Computed values

monoclinic Pt₂Rh₃Ru₄ in C2/m | r2SCAN | shear modulus G 179 GPa | modulus of elasticity 449 GPa | negative ratio of transverse to axial strain 0.25 | volumetric mass density 14.6 g/cm^3 | K 302 GPa | universal anisotropy index A^U 0.25
TlLaW2O8 in C2/m | r2SCAN shifted to the HSE06 gap | refractive index extrapolated to infinite wavelength 2.17 | high-frequency dielectric constant ε∞ 4.72 | 589 nm refractive index 2.24 | Δn(λ → ∞) 0.075 | birefringence at a wavelength of 589 nm 0.093 | Vd 24
rhombohedral Fe₂LaO₆Sr in R32 | r2SCAN+U | real part of the relative permittivity at 633 nm 4.4 | absorptive part ε2 of the complex permittivity for 633 nm light 1.6
C4H6Cl4N2Te in P-1 | r2SCAN+rVV10 | bulk modulus 11 GPa
orthorhombic In₄LaSr in Imm2 | r2SCAN | shear modulus G 23.8 GPa | modulus of elasticity 61.3 GPa | negative ratio of transverse to axial strain 0.29 | volumetric mass density 6.52 g/cm^3 | K 47.6 GPa | universal anisotropy index A^U 0.75
orthorhombic As₄Ba₃In₂ in Pnnm | HSE06 | calculated band gap Eg 0.72 eV
monoclinic CuInSr in C2/m | r2SCAN | λ at the reflectance dip 450 nm | reflectivity at the dip 45 %
rhombohedral Cl₆CsNa₂Y in R3 | r2SCAN+rVV10 | NN Y–Cl separation 2.65 angstrom | NN Na–Cl separation 2.72 angstrom | NN Cs–Cl separation 3.33 angstrom
rhombohedral F₆MgTi in R3̄ | r2SCAN | shear modulus G 31.4 GPa | modulus of elasticity 58.1 GPa | negative ratio of transverse to axial strain -0.07 | volumetric mass density 2.92 g/cm^3 | K 12.4 GPa | universal anisotropy index A^U 3.2
orthorhombic AsSeY in Pnma | r2SCAN | Bader volume averaged over Y sites 14.8 Å^3 | Bader volume averaged over As sites 23.8 Å^3 | Bader volume averaged over Se sites 28.8 Å^3
monoclinic BiCeFe₂O₆ in Pc | r2SCAN+U | cerium site moment 0.94 μB
orthorhombic PdRu₆V₅ in Immm | r2SCAN | volume per atom 13.6 Å³ per atom